Calculated properties

In the lab, Fe3Pt (Cu3Au (L1_2) type, ordered, Pm-3m) shows a saturation moment per atom of 2.2 μB (extrapolated to 0 K, magnetization). In the lab, Fe3Pt (Cu3Au type, Pm-3m) shows an ordered moment of 2.7 μB (for Fe, 4.2 K, atomically ordered).
Q: What does r²SCAN give for Fe3Pt in P4/mbm?
A: The maximum local magnetic moment is 3.11 μB, the saturation magnetization is 2.07 T, the abs(P(E_F)) is 59 % and the E(lowest non-FM order) − E(FM) is 130 meV per magnetic atom.

Q: What does r²SCAN give for CaNi₂ in P6/mmm, hexagonal?
A: The magnetic moment is 0.00 Bohr magnetons per atom.